Simulation summary

Task: estimate the GGA-PBEsol result for CdZn₂SeTe₂ in P2.
Answer: V/N 25 Å³ per atom